Relaxed structures from a DFT study of interstitial Li at the perfect screw dislocation in Ge (Fd-3m)

They can include metastable forms and reference structures, such as a clean host or a free molecule. Learned potentials proposed many of the starting structures, and made any amorphous part.

The defect in the dipole's cell (Ge576Li, net moment 0.9 μB), relaxed in r2SCAN:
577
Lattice="21.2816 -19.7002 2.0054 20.7081 19.7002 -2.014 0 0 16.0607" pbc="T T T"
Ge 30.172 10.256 -1.001
Ge 27.838 9.484 -0.77
Ge 13.867 6.901 -0.658
Ge 13.873 9.359 -0.722
Ge 25.521 6.199 -0.56
Ge 16.19 10.202 -0.582
Ge 23.176 10.288 -0.565
Ge 16.192 12.662 -0.551
Ge 25.489 13.593 -0.605
Ge 18.555 6.138 -0.488
Ge 20.868 6.983 -0.476
Ge 20.859 9.443 -0.52
Ge 23.169 12.749 -0.514
Ge 18.505 13.505 -0.471
Ge 18.586 3.68 -0.341
Ge 18.483 15.964 -0.334
Ge 20.787 16.823 -0.312
Ge 20.72 19.278 -0.056
Ge 14.189 -0.474 0.049
Ge 16.447 0.379 -0.033
Ge 40.817 0.407 0.002
Ge 5.838 0.475 0.089
Ge 30.057 0.573 0.241
Ge 25.745 -3.664 0.404
Ge 14.115 -2.938 0.371
Ge 5.713 2.923 0.375
Ge 36.078 3.63 0.393
Ge 33.762 2.771 0.526
Ge 28.064 -2.817 0.553
Ge 8.047 3.671 0.628
Ge 11.826 -6.294 0.747
Ge 11.836 -3.875 0.666
Ge 8.045 6.15 0.732
Ge 30.449 -6.978 0.871
Ge 31.351 6.976 0.885
Ge 10.359 9.417 1.011
Ge 31.358 9.436 0.956
Ge 9.473 -6.984 1.086
Ge 10.36 6.95 1.092
Ge 32.769 -6.198 1.23
Ge 28.997 6.285 1.219
Ge 12.697 10.187 1.238
Ge 32.786 -3.718 1.343
Ge 28.98 3.864 1.301
Ge 26.677 10.292 1.289
Ge 26.676 12.761 1.35
Ge 7.065 -2.771 1.44
Ge 12.753 2.797 1.406
Ge 15.052 6.105 1.399
Ge 17.365 9.399 1.442
Ge 24.35 9.475 1.425
Ge 15.017 13.479 1.443
Ge 22.041 6.169 1.539
Ge 17.371 6.94 1.493
Ge 24.356 7.015 1.458
Ge 19.681 10.243 1.486
Ge 19.672 12.701 1.531
Ge 21.985 13.547 1.519
Ge 4.752 -3.639 1.565
Ge 35.12 -2.95 1.584
Li 32.13 -0.858 1.604
Ge 26.703 2.926 1.591
Ge 15.071 3.643 1.552
Ge 10.753 -0.568 1.674
Ge 19.76 2.857 1.703
Ge 22.065 3.709 1.679
Ge 21.953 16.004 1.665
Ge 35.013 -0.493 1.86
Ge 26.629 0.464 1.91
Ge 17.54 -0.453 2.035
Ge 24.373 -0.398 1.992
Ge 2.293 0.44 1.988
Ge 12.97 0.37 1.965
Ge 19.84 0.404 1.981
Ge 37.325 0.39 1.981
Ge 6.972 -0.339 2.121
Ge 20.042 -16.838 2.272
Ge 22.347 -15.983 2.295
Ge 22.233 -3.699 2.299
Ge 17.593 -2.91 2.275
Ge 24.538 -2.844 2.342
Ge 22.32 -13.525 2.432
Ge 19.954 -7 2.437
Ge 22.268 -6.156 2.447
Ge 15.287 -3.755 2.381
Ge 37.257 2.836 2.354
Ge 4.544 3.742 2.388
Ge 17.657 -12.763 2.475
Ge 24.634 -12.685 2.511
Ge 17.648 -10.302 2.527
Ge 24.631 -10.225 2.543
Ge 19.965 -9.459 2.481
Ge 15.301 -6.211 2.522
Ge 15.335 -13.602 2.568
Ge 26.949 -6.925 2.62
Ge 10.625 -2.894 2.612
Ge 12.985 -9.495 2.736
Ge 26.948 -9.382 2.685
Ge 12.988 -7.045 2.741
Ge 29.298 -3.662 2.693
Ge 32.546 3.647 2.665
Ge 29.288 -6.135 2.819
Ge 9.2 3.007 2.762
Ge 32.544 6.116 2.813
Ge 9.102 0.598 3.048
Ge 30.073 0.603 2.977
Ge 30.175 10.269 3.02
Ge 33.985 -7.059 3.239
Ge 8.3 -6.127 3.164
Ge 30.196 3.017 3.222
Ge 11.549 6.112 3.171
Ge 8.316 -3.653 3.285
Ge 11.552 3.642 3.316
Ge 27.843 7.023 3.291
Ge 13.867 9.395 3.3
Ge 27.845 9.484 3.276
Ge 31.606 -2.925 3.401
Ge 13.873 6.929 3.364
Ge 16.191 10.211 3.433
Ge 23.172 10.279 3.448
Ge 25.485 13.58 3.397
Ge 18.547 6.129 3.525
Ge 25.521 6.205 3.463
Ge 20.862 6.976 3.535
Ge 20.856 9.435 3.492
Ge 16.185 12.669 3.464
Ge 23.167 12.739 3.498
Ge 18.499 13.514 3.545
Ge 36.293 -3.763 3.592
Ge 3.547 -2.836 3.633
Ge 16.263 2.817 3.619
Ge 25.536 3.748 3.594
Ge 38.598 -2.914 3.696
Ge 23.234 2.894 3.71
Ge 18.575 3.67 3.671
Ge 18.477 15.974 3.687
Ge 20.781 16.828 3.708
Ge 38.538 -0.457 3.939
Ge 27.946 -0.357 3.866
Ge 3.38 -0.392 3.985
Ge 21.003 -0.421 4.02
Ge 16.308 0.371 3.989
Ge 23.286 0.44 3.989
Ge 33.959 0.371 4.007
Ge 40.838 0.405 3.987
Ge 20.696 19.281 3.986
Ge 13.989 -0.49 4.099
Ge 5.637 0.462 4.071
Ge 23.522 -16.806 4.275
Ge 18.867 -16.025 4.316
Ge 18.762 -3.731 4.3
Ge 21.068 -2.876 4.276
Ge 18.789 -6.189 4.438
Ge 25.735 -3.646 4.417
Ge 14.113 -2.938 4.386
Ge 31.731 -0.571 4.379
Ge 5.711 2.924 4.392
Ge 36.064 3.645 4.427
Ge 18.832 -13.564 4.461
Ge 25.806 -13.501 4.521
Ge 21.149 -12.72 4.45
Ge 21.139 -10.259 4.492
Ge 23.458 -9.418 4.535
Ge 16.475 -7.028 4.517
Ge 23.449 -6.956 4.482
Ge 28.051 -2.786 4.546
Ge 14.165 -12.785 4.626
Ge 16.479 -9.488 4.551
Ge 25.768 -6.112 4.581
Ge 11.78 -3.687 4.642
Ge 33.744 2.8 4.58
Ge 28.128 -12.687 4.695
Ge 14.164 -10.33 4.693
Ge 28.128 -10.23 4.709
Ge 11.781 -6.166 4.748
Ge 7.99 3.859 4.684
Ge 8.001 6.279 4.764
Ge 30.463 -6.991 4.896
Ge 31.356 6.956 4.89
Ge 30.457 -9.451 4.967
Ge 10.364 9.425 5.028
Ge 31.355 9.421 4.965
Ge 9.467 -6.965 5.112
Ge 10.356 6.965 5.101
Ge 32.819 -6.304 5.23
Ge 29.041 6.154 5.247
Ge 32.854 -3.883 5.334
Ge 12.693 10.205 5.283
Ge 26.658 10.317 5.302
Ge 7.075 -2.813 5.42
Ge 29.035 3.673 5.356
Ge 15.05 6.089 5.412
Ge 24.344 9.474 5.442
Ge 26.659 12.773 5.369
Ge 12.764 2.759 5.452
Ge 17.37 6.935 5.508
Ge 24.346 7.014 5.475
Ge 17.365 9.397 5.455
Ge 19.683 10.241 5.499
Ge 19.676 12.702 5.541
Ge 15.019 13.477 5.468
Ge 21.992 13.551 5.531
Ge 4.758 -3.66 5.566
Ge 35.127 -2.944 5.602
Ge 26.704 2.925 5.607
Ge 15.08 3.622 5.571
Ge 22.033 6.172 5.553
Ge 9.071 0.551 5.69
Ge 19.752 2.858 5.714
Ge 22.057 3.714 5.691
Ge 21.964 16.011 5.675
Ge 35.19 -0.486 5.914
Ge 26.825 0.478 5.897
Ge 17.535 -0.457 6
Ge 6.855 -0.387 5.985
Ge 24.509 -0.39 6.003
Ge 19.817 0.403 5.969
Ge 37.444 0.379 6.005
Ge 12.854 0.325 6.129
Ge 2.288 0.438 6.055
Ge 20.048 -16.843 6.283
Ge 22.353 -15.993 6.305
Ge 22.244 -3.689 6.319
Ge 17.585 -2.911 6.281
Ge 22.326 -13.533 6.445
Ge 15.282 -3.761 6.399
Ge 24.555 -2.837 6.369
Ge 37.279 2.823 6.358
Ge 4.541 3.742 6.401
Ge 17.657 -12.755 6.495
Ge 24.641 -12.691 6.526
Ge 17.65 -10.294 6.545
Ge 19.967 -9.453 6.5
Ge 19.958 -6.994 6.457
Ge 15.3 -6.218 6.529
Ge 22.274 -6.149 6.465
Ge 15.338 -13.594 6.597
Ge 24.631 -10.233 6.558
Ge 26.946 -6.954 6.628
Ge 9.201 2.875 6.629
Ge 12.978 -9.496 6.719
Ge 26.956 -9.419 6.693
Ge 12.979 -7.036 6.705
Ge 29.267 -3.669 6.679
Ge 32.504 3.644 6.713
Ge 29.271 -6.139 6.827
Ge 10.626 -3.022 6.775
Ge 32.523 6.118 6.838
Ge 31.735 -0.633 7.02
Ge 30.172 10.255 7.029
Ge 10.725 -0.612 7.062
Ge 8.279 -6.123 7.19
Ge 31.618 -3.047 7.248
Ge 11.528 6.106 7.178
Ge 33.979 -7.038 7.302
Ge 8.276 -3.655 7.333
Ge 11.511 3.633 7.299
Ge 27.833 7.032 7.254
Ge 13.873 9.36 7.308
Ge 27.838 9.483 7.259
Ge 30.197 2.885 7.385
Ge 13.867 6.901 7.372
Ge 16.19 10.201 7.447
Ge 25.488 13.593 7.425
Ge 18.554 6.138 7.542
Ge 25.521 6.197 7.47
Ge 20.859 9.443 7.51
Ge 23.175 10.288 7.465
Ge 16.192 12.661 7.479
Ge 23.168 12.749 7.517
Ge 36.291 -3.767 7.605
Ge 3.569 -2.839 7.639
Ge 16.282 2.826 7.645
Ge 25.531 3.74 7.613
Ge 20.868 6.983 7.554
Ge 18.505 13.506 7.559
Ge 38.591 -2.911 7.723
Ge 23.226 2.893 7.716
Ge 18.586 3.68 7.69
Ge 18.484 15.964 7.697
Ge 20.787 16.823 7.719
Ge 33.871 0.331 7.871
Ge 38.537 -0.458 8
Ge 3.52 -0.391 8.007
Ge 20.979 -0.421 8.009
Ge 27.846 -0.389 8.025
Ge 16.447 0.38 7.997
Ge 23.279 0.437 7.956
Ge 40.817 0.407 8.03
Ge 20.719 19.278 7.974
Ge 14.189 -0.474 8.08
Ge 5.837 0.475 8.12
Ge 23.516 -16.804 8.301
Ge 18.874 -16.02 8.326
Ge 18.754 -3.726 8.311
Ge 21.06 -2.875 8.287
Ge 30.055 0.563 8.324
Ge 25.747 -3.664 8.436
Ge 14.115 -2.938 8.402
Ge 5.713 2.922 8.405
Ge 36.074 3.626 8.426
Ge 18.84 -13.563 8.473
Ge 25.809 -13.501 8.546
Ge 21.153 -12.719 8.461
Ge 21.142 -10.261 8.505
Ge 23.459 -9.42 8.549
Ge 16.465 -7.029 8.534
Ge 23.449 -6.961 8.498
Ge 18.78 -6.185 8.452
Ge 14.147 -12.773 8.646
Ge 16.473 -9.488 8.568
Ge 25.769 -6.126 8.593
Ge 28.065 -2.816 8.588
Ge 33.76 2.76 8.557
Ge 14.146 -10.305 8.706
Ge 11.836 -3.875 8.696
Ge 8.046 3.671 8.658
Ge 28.122 -12.666 8.762
Ge 28.124 -10.213 8.755
Ge 11.826 -6.295 8.777
Ge 8.045 6.149 8.763
Ge 30.46 -6.976 8.905
Ge 31.35 6.975 8.915
Ge 30.462 -9.443 8.983
Ge 10.36 9.416 9.042
Ge 31.358 9.435 8.986
Ge 9.473 -6.985 9.117
Ge 10.36 6.949 9.123
Ge 28.996 6.283 9.248
Ge 32.778 -6.184 9.261
Ge 28.982 3.863 9.331
Ge 12.697 10.187 9.27
Ge 26.676 10.292 9.318
Ge 32.791 -3.708 9.372
Ge 12.753 2.797 9.436
Ge 15.051 6.106 9.429
Ge 26.676 12.761 9.379
Ge 7.065 -2.771 9.47
Ge 17.371 6.94 9.523
Ge 24.356 7.015 9.488
Ge 17.364 9.399 9.472
Ge 24.35 9.474 9.455
Ge 19.681 10.243 9.517
Ge 15.017 13.475 9.473
Ge 21.984 13.547 9.55
Ge 4.752 -3.639 9.596
Ge 35.118 -2.946 9.615
Ge 26.705 2.924 9.621
Ge 15.071 3.644 9.583
Ge 22.042 6.169 9.569
Ge 19.672 12.701 9.561
Ge 10.754 -0.568 9.704
Ge 19.76 2.858 9.733
Ge 22.065 3.709 9.71
Ge 21.952 16.004 9.695
Ge 35.008 -0.499 9.893
Ge 26.629 0.461 9.94
Ge 24.372 -0.397 10.023
Ge 2.292 0.44 10.018
Ge 12.971 0.37 9.995
Ge 19.841 0.404 10.012
Ge 37.317 0.377 10.012
Ge 17.54 -0.453 10.066
Ge 6.971 -0.339 10.151
Ge 20.042 -16.839 10.302
Ge 22.347 -15.983 10.325
Ge 22.233 -3.699 10.33
Ge 17.593 -2.91 10.305
Ge 15.287 -3.755 10.411
Ge 24.538 -2.843 10.372
Ge 37.26 2.826 10.381
Ge 4.544 3.742 10.419
Ge 22.32 -13.524 10.462
Ge 17.656 -12.763 10.506
Ge 24.635 -12.684 10.541
Ge 19.965 -9.459 10.512
Ge 19.954 -7 10.467
Ge 22.267 -6.156 10.478
Ge 15.336 -13.605 10.599
Ge 17.647 -10.302 10.557
Ge 24.632 -10.224 10.573
Ge 26.953 -6.923 10.65
Ge 15.301 -6.212 10.552
Ge 10.625 -2.894 10.642
Ge 26.949 -9.381 10.715
Ge 29.307 -3.656 10.722
Ge 32.545 3.645 10.692
Ge 12.985 -9.496 10.766
Ge 12.988 -7.045 10.771
Ge 29.291 -6.129 10.847
Ge 9.2 3.007 10.792
Ge 32.544 6.114 10.842
Ge 30.083 0.606 10.956
Ge 30.174 10.27 11.05
Ge 9.102 0.597 11.078
Ge 8.3 -6.126 11.194
Ge 11.549 6.112 11.201
Ge 33.985 -7.06 11.268
Ge 8.316 -3.653 11.315
Ge 30.196 3.013 11.252
Ge 11.551 3.641 11.347
Ge 27.842 7.024 11.319
Ge 13.866 9.395 11.331
Ge 27.844 9.484 11.306
Ge 31.622 -2.914 11.392
Ge 13.872 6.929 11.396
Ge 25.485 13.579 11.428
Ge 25.522 6.205 11.493
Ge 20.856 9.435 11.522
Ge 16.192 10.209 11.463
Ge 23.172 10.279 11.478
Ge 16.186 12.667 11.493
Ge 23.167 12.739 11.528
Ge 36.293 -3.768 11.616
Ge 16.264 2.818 11.65
Ge 25.537 3.747 11.622
Ge 18.547 6.13 11.556
Ge 20.862 6.976 11.565
Ge 18.499 13.514 11.577
Ge 38.596 -2.914 11.726
Ge 3.547 -2.836 11.664
Ge 23.235 2.895 11.74
Ge 18.575 3.67 11.701
Ge 18.475 15.974 11.716
Ge 20.779 16.827 11.74
Ge 27.963 -0.343 11.892
Ge 38.541 -0.456 11.965
Ge 3.38 -0.392 12.016
Ge 16.308 0.371 12.019
Ge 23.286 0.441 12.02
Ge 33.987 0.383 12.017
Ge 40.84 0.404 12.02
Ge 20.697 19.28 12.018
Ge 13.989 -0.49 12.129
Ge 21.004 -0.421 12.051
Ge 5.637 0.462 12.101
Ge 23.522 -16.806 12.305
Ge 18.865 -16.026 12.345
Ge 18.762 -3.731 12.33
Ge 21.068 -2.876 12.306
Ge 31.775 -0.575 12.256
Ge 25.739 -3.642 12.445
Ge 14.113 -2.938 12.416
Ge 5.711 2.924 12.422
Ge 18.833 -13.566 12.491
Ge 21.149 -12.719 12.48
Ge 21.14 -10.259 12.522
Ge 16.475 -7.028 12.547
Ge 23.451 -6.954 12.512
Ge 18.789 -6.188 12.468
Ge 36.071 3.648 12.452
Ge 25.806 -13.501 12.552
Ge 16.479 -9.488 12.581
Ge 23.459 -9.417 12.565
Ge 25.77 -6.108 12.609
Ge 28.054 -2.775 12.569
Ge 33.755 2.803 12.603
Ge 14.165 -12.785 12.655
Ge 28.128 -12.687 12.725
Ge 14.164 -10.33 12.723
Ge 28.128 -10.23 12.739
Ge 11.78 -3.687 12.672
Ge 7.99 3.859 12.714
Ge 11.781 -6.166 12.778
Ge 8 6.279 12.794
Ge 30.464 -6.989 12.924
Ge 31.356 6.958 12.918
Ge 30.457 -9.45 12.996
Ge 31.355 9.423 12.995
Ge 9.466 -6.965 13.142
Ge 10.356 6.964 13.131
Ge 10.363 9.425 13.057
Ge 32.819 -6.302 13.259
Ge 32.841 -3.881 13.344
Ge 29.041 6.158 13.276
Ge 12.692 10.205 13.315
Ge 26.659 10.317 13.333
Ge 29.036 3.679 13.379
Ge 15.05 6.089 13.442
Ge 26.659 12.773 13.399
Ge 7.075 -2.813 13.451
Ge 12.764 2.758 13.482
Ge 17.37 6.934 13.539
Ge 24.347 7.014 13.505
Ge 17.365 9.397 13.486
Ge 24.344 9.474 13.472
Ge 19.683 10.24 13.53
Ge 15.02 13.475 13.499
Ge 4.758 -3.66 13.597
Ge 35.12 -2.957 13.624
Ge 26.706 2.927 13.637
Ge 15.079 3.621 13.602
Ge 22.033 6.172 13.583
Ge 19.677 12.701 13.571
Ge 21.992 13.55 13.561
Ge 9.07 0.551 13.72
Ge 19.752 2.859 13.744
Ge 22.057 3.715 13.721
Ge 21.964 16.011 13.706
Ge 35.198 -0.498 13.923
Ge 26.83 0.481 13.92
Ge 17.535 -0.456 14.031
Ge 6.855 -0.387 14.015
Ge 24.512 -0.388 14.033
Ge 19.817 0.404 14
Ge 37.447 0.379 14.035
Ge 2.289 0.438 14.087
Ge 12.854 0.325 14.159
Ge 20.049 -16.843 14.312
Ge 22.354 -15.992 14.336
Ge 22.245 -3.688 14.349
Ge 17.586 -2.91 14.311
Ge 15.282 -3.76 14.43
Ge 24.556 -2.835 14.397
Ge 37.28 2.824 14.386
Ge 4.541 3.742 14.432
Ge 22.327 -13.532 14.475
Ge 17.659 -12.753 14.524
Ge 19.968 -9.452 14.53
Ge 19.959 -6.993 14.486
Ge 22.275 -6.147 14.495
Ge 15.341 -13.591 14.626
Ge 24.641 -12.689 14.556
Ge 17.651 -10.293 14.574
Ge 24.632 -10.231 14.587
Ge 15.3 -6.217 14.559
Ge 12.978 -9.494 14.749
Ge 26.957 -9.416 14.722
Ge 12.979 -7.035 14.735
Ge 26.948 -6.949 14.657
Ge 29.269 -3.658 14.702
Ge 9.201 2.874 14.66
Ge 32.515 3.652 14.735
Ge 10.626 -3.022 14.805
Ge 29.272 -6.13 14.852
Ge 31.716 -0.592 14.896
Ge 32.526 6.124 14.867
Ge 10.725 -0.612 15.092
Ge 8.279 -6.123 15.22
Ge 11.529 6.106 15.209
Ge 33.98 -7.037 15.328
Ge 31.621 -3.014 15.26
Ge 11.511 3.633 15.33
Ge 27.834 7.033 15.284
Ge 8.276 -3.655 15.363
Ge 30.205 2.908 15.41
Ge 36.287 -3.769 15.629
Ge 25.531 3.742 15.641
Ge 3.569 -2.84 15.669
Ge 16.282 2.825 15.676
Ge 23.226 2.894 15.746
Ge 38.588 -2.914 15.754
Ge 33.877 0.351 15.858
Ge 38.536 -0.46 16.029
Ge 3.521 -0.391 16.038
Ge 20.98 -0.421 16.039
Ge 23.28 0.437 15.985
Ge 27.844 -0.389 16.056
Ge 23.515 -16.804 16.331
Ge 18.755 -3.725 16.342
Ge 21.06 -2.875 16.317
Ge 18.876 -16.02 16.356
Ge 18.84 -13.562 16.502
Ge 21.154 -12.719 16.491
Ge 21.142 -10.261 16.535
Ge 23.449 -6.961 16.527
Ge 18.781 -6.185 16.482
Ge 25.808 -13.5 16.576
Ge 16.474 -9.487 16.598
Ge 23.459 -9.42 16.579
Ge 16.466 -7.028 16.564
Ge 25.769 -6.125 16.622
Ge 14.15 -12.769 16.674
Ge 14.147 -10.302 16.736
Ge 28.122 -12.666 16.792
Ge 28.123 -10.212 16.785
Ge 30.461 -9.445 17.013
